DFT results

LDA gives a neutral arsenic monovacancy (9-fold site) in hexagonal ScRh6As4 (space group P-6m2) (supercell size: 33 atoms) (remark: doubtful: the average over energy may be far from the value at the Fermi level itself, and can even change the other way) a density of states within about 0.4 eV of the Fermi energy of 0.550 states/eV per atom.
OFR2 gives Hf2PdNiSi4 (space group Pm) a density of states within about 0.4 eV of the Fermi energy of 0.474 states/eV per atom.
HSE12 predicts that monoclinic Ag4Au4Al (space group Cm) has a density of states within about 0.4 eV of the Fermi energy of 0.233 states/eV per atom.
TASK predicts that cubic TiAl7 (space group Fm-3m) has a density of states within about 0.4 eV of the Fermi energy of 0.509 states/eV per atom.